Computed values

Pt2 Sc1 Zn1 (space group Fm-3m, no. 225) | r2SCAN | spectral bandwidth of optical hyperbolicity 0.00 eV | chroma 26 | CIE L* 79 | a* (CIE 1976 L*a*b*) 9 | b* (yellowness/blueness) 24 | lowest plasma energy ħω_p over all polarisations 7.16 eV
AlB2-type niobium diboride (space group P6/mmm, no. 191) | r2SCAN | spectral bandwidth of optical hyperbolicity 0.00 eV | CIE L* 88 | lowest plasma energy ħω_p over all polarisations 8.53 eV
Cu1 Si3 Y2 (space group P6/mmm, no. 191) | r2SCAN | spectral bandwidth of optical hyperbolicity 0.00 eV | chroma 12 | CIE L* 79 | a* (CIE 1976 L*a*b*) -3 | b* (yellowness/blueness) 12 | lowest plasma energy ħω_p over all polarisations 3.03 eV
Ag44 O15 (space group P2/m, no. 10) | r2SCAN | spectral bandwidth of optical hyperbolicity 0.00 eV | chroma 3 | CIE L* 69 | a* (CIE 1976 L*a*b*) 1 | b* (yellowness/blueness) -3 | lowest plasma energy ħω_p over all polarisations 0.84 eV
Al2 Cu1 Li1 (space group P-3m1, no. 164) | r2SCAN | spectral bandwidth of optical hyperbolicity 0.00 eV | chroma 9 | CIE L* 74 | a* (CIE 1976 L*a*b*) -1 | b* (yellowness/blueness) -9 | lowest plasma energy ħω_p over all polarisations 6.28 eV
NaPd3SnSi (space group Imm2) | r2SCAN | spectral bandwidth of optical hyperbolicity 0.00 eV | chroma 4 | CIE L* 75 | a* (CIE 1976 L*a*b*) 2 | b* (yellowness/blueness) 4 | lowest plasma energy ħω_p over all polarisations 2.63 eV
Zr2CCl2 (space group P-3m1) | r2SCAN | spectral bandwidth of optical hyperbolicity 1.12 eV | chroma 21 | CIE L* 64 | a* (CIE 1976 L*a*b*) 13 | b* (yellowness/blueness) 17 | lowest plasma energy ħω_p over all polarisations 0.28 eV
Ag1 Ca1 Mg1 (space group P-62m, no. 189) | r2SCAN | spectral bandwidth of optical hyperbolicity 0.00 eV | chroma 5 | CIE L* 89 | a* (CIE 1976 L*a*b*) 2 | b* (yellowness/blueness) 4 | lowest plasma energy ħω_p over all polarisations 4.61 eV
η-Ti3N2 | r²SCAN+rVV10 | spectral bandwidth of optical hyperbolicity 0.00 eV | chroma 6 | CIE L* 80 | a* (CIE 1976 L*a*b*) -1 | b* (yellowness/blueness) 6 | lowest plasma energy ħω_p over all polarisations 2.53 eV
BaPtAl (space group P213) | r2SCAN | spectral bandwidth of optical hyperbolicity 0.00 eV | chroma 15 | CIE L* 75 | a* (CIE 1976 L*a*b*) -12 | b* (yellowness/blueness) 9 | lowest plasma energy ħω_p over all polarisations 3.08 eV
Li1 Sn2 (space group I41/amd, no. 141) | r2SCAN | spectral bandwidth of optical hyperbolicity 0.00 eV | chroma 3 | CIE L* 91 | a* (CIE 1976 L*a*b*) 0.00 | b* (yellowness/blueness) 3 | lowest plasma energy ħω_p over all polarisations 5.53 eV
Cd1 Hg2 (space group I4/mmm, no. 139) | r2SCAN | spectral bandwidth of optical hyperbolicity 0.00 eV | chroma 9 | CIE L* 89 | a* (CIE 1976 L*a*b*) 1 | b* (yellowness/blueness) 9 | lowest plasma energy ħω_p over all polarisations 7.36 eV
Ca1 P1 Pt1 (space group P-6m2, no. 187) | r²SCAN+rVV10 | spectral bandwidth of optical hyperbolicity 0.84 eV | chroma 12 | CIE L* 79 | a* (CIE 1976 L*a*b*) 0.00 | b* (yellowness/blueness) 12 | lowest plasma energy ħω_p over all polarisations 2.37 eV
P1 Rh1 Zr1 (space group Pnma, no. 62) | r2SCAN | spectral bandwidth of optical hyperbolicity 0.00 eV | chroma 3 | CIE L* 77 | a* (CIE 1976 L*a*b*) 3 | b* (yellowness/blueness) 2 | flat-surface solar absorptance 47 %
Pd2 Sb1 (space group Fm-3m, no. 225) | r2SCAN | spectral bandwidth of optical hyperbolicity 0.00 eV | chroma 26 | CIE L* 77 | a* (CIE 1976 L*a*b*) 9 | b* (yellowness/blueness) 24 | lowest plasma energy ħω_p over all polarisations 7.18 eV
Mg6PdPt (space group P4/mmm) | r2SCAN | spectral bandwidth of optical hyperbolicity 0.00 eV | chroma 11 | CIE L* 79 | a* (CIE 1976 L*a*b*) -9 | b* (yellowness/blueness) -7 | lowest plasma energy ħω_p over all polarisations 7.03 eV
Al1 O2 Pt1 (space group P63/mmc, no. 194) | r2SCAN | spectral bandwidth of optical hyperbolicity 1.48 eV | chroma 8 | CIE L* 62 | a* (CIE 1976 L*a*b*) 8 | b* (yellowness/blueness) -1 | lowest plasma energy ħω_p over all polarisations 0.49 eV
Au2 Ca1 Ni1 (space group Cmcm, no. 63) | r2SCAN | spectral bandwidth of optical hyperbolicity 0.00 eV | chroma 1 | CIE L* 79 | a* (CIE 1976 L*a*b*) 1 | b* (yellowness/blueness) 1 | lowest plasma energy ħω_p over all polarisations 3.31 eV
KCdSn (space group P63/mmc) | r²SCAN+rVV10 | spectral bandwidth of optical hyperbolicity 0.68 eV | chroma 9 | CIE L* 68 | a* (CIE 1976 L*a*b*) -8 | b* (yellowness/blueness) -4 | lowest plasma energy ħω_p over all polarisations 2.91 eV
As8 Cu1 Pt3 (space group R-3, no. 148) | r2SCAN | spectral bandwidth of optical hyperbolicity 0.00 eV | chroma 2 | CIE L* 77 | a* (CIE 1976 L*a*b*) 1 | b* (yellowness/blueness) -2 | lowest plasma energy ħω_p over all polarisations 2.68 eV
strontium triarsenide (space group C2/m, no. 12) | r²SCAN+rVV10 | spectral bandwidth of optical hyperbolicity 0.00 eV | chroma 3 | CIE L* 69 | a* (CIE 1976 L*a*b*) -1 | b* (yellowness/blueness) -2 | flat-surface solar absorptance 63 %
Ac1 Al2 (space group P63/mmc, no. 194) | r2SCAN | spectral bandwidth of optical hyperbolicity 0.00 eV | chroma 1 | CIE L* 85 | a* (CIE 1976 L*a*b*) -1 | b* (yellowness/blueness) -1 | lowest plasma energy ħω_p over all polarisations 3.82 eV
Sr2MgAl3 (space group P63/mmc) | r2SCAN | spectral bandwidth of optical hyperbolicity 0.00 eV | chroma 3 | CIE L* 82 | a* (CIE 1976 L*a*b*) 1 | b* (yellowness/blueness) 2 | lowest plasma energy ħω_p over all polarisations 3.01 eV
Au1 Li2 (space group I4/mcm, no. 140) | r2SCAN | spectral bandwidth of optical hyperbolicity 0.00 eV | chroma 6 | CIE L* 89 | a* (CIE 1976 L*a*b*) 0.00 | b* (yellowness/blueness) 6 | lowest plasma energy ħω_p over all polarisations 5.14 eV